First-principles data

Task: estimate the r2SCAN+rVV10 result for the reaction O-VCl3* + NH3 → O-VCl2(NH2)* + HCl (co-reactant's ligand exchange; following O-H* + VCl4 → O-VCl3* + HCl; the grafted V is bonded to one O and one OH of the surface) on hydroxylated α-cristobalite SiO2(101) with 4.9 single silanols per nm² (1.63 nm² supercell).
Answer: lower bound on the TS imaginary frequency 200 cm^-1

Q: What does r2SCAN+rVV10 give for the etch step (*Si)(*SiH)2Si(OH) + H2O(g) + NH3(g) → (*SiH)2Si(OH)2 + *SiH + NH3(g) (H2O breaking the Si-Si back bond, with NH3 as the proton's relay) on slab of Si(110) whose top-layer atoms are each capped with one H (cell area 1.25 nm²) (remark: the saddle covers only a later part of the step)?
A: The TS imaginary frequency (lower bound) is 1066 cm^-1.

Task: estimate the r2SCAN+rVV10 result for the reaction GeH2* → GeH* + H* (decomposition of an adsorbed fragment; the group's H moves to a surface Si atom that is two bonds from its site) bridging the two atoms of one dimer (Si and Si) on otherwise clean Si0.5Ge0.5(001)-2×1 with its in-plane lattice constant fixed to that of Si (strain −2.0%) (2.36 nm² supercell) (remark: one random arrangement of the alloy).
Answer: lower bound on the TS imaginary frequency 770 cm^-1

Task: estimate the r2SCAN+rVV10 result for the etch step NF3(g) → F (on 1 Ge) + NF2 (on 1 O) (NF3 breaking its N-F bond) on pristine rutile GeO2(110) (cell area 1.07 nm²) (remark: sensitive to the slab's thickness; so low a frequency is only rough).
Answer: TS imaginary frequency (lower bound) 108 cm^-1

Q: What does r2SCAN+rVV10 give for the etch step (*Ge)(*GeH)GeCl2 + HCl(g) → (*GeH)GeCl3 + *GeH (HCl breaking the Ge-Ge back bond; once the site has reacted with 1 HCl) on slab of Ge(110) whose top-layer atoms are each capped with one H (cell area 1.36 nm²) (remark: the group breaks off before the etchant binds; so low a frequency is only rough)?
A: The TS imaginary frequency (lower bound) is 75 cm^-1.

Q: What does r2SCAN+rVV10 give for the etch step Br2(g) → Br (on 1 O) + Br (on 1 Zr) (Br2 breaking its Br-Br bond) on bare monoclinic ZrO2(-111) (1.33 nm² cell) (remark: so low a frequency is only rough)?
A: The TS imaginary frequency (lower bound) is 38 cm^-1.

Q: What does r2SCAN+rVV10 give for the etch step SF4(g) → F (on 2 Zn) + SF3 (on 1 O) (SF4 breaking its S-F bond) on bare (10-10) surface of wurtzite ZnO (cell area 1.34 nm²) (remark: the saddle covers only a later part of the step; so low a frequency is only rough)?
A: The TS imaginary frequency (lower bound) is 76 cm^-1.

Q: What does r2SCAN+rVV10 give for the etch step *Ga + *OH + HCl(g) + H2O(g) → *Ga-Cl + H2O(g) + H2O(g) (HCl turning OH into H2O, with H2O as the proton's relay) on GaAs(110) passivated by one OH on each outermost Ga and one H on each outermost As (1.35 nm² supercell) (remark: the saddle covers only a later part of the step; the saddle may be that of another motion; the surface is metastable, as it has a lower form)?
A: The lower bound on the magnitude of the transition-state imaginary frequency is 31 cm^-1.

Q: What does r2SCAN+rVV10 give for the etch step COF2(g) → COF (on 1 Al and 1 O) + F (on 1 Al), with the surface's Al-Al, Al-O and Al-O parted (COF2 breaking its C-F bond) on bare α-Al2O3(0001) (1.37 nm² cell) (remark: so low a frequency is only rough)?
A: The TS imaginary frequency (lower bound) is 162 cm^-1.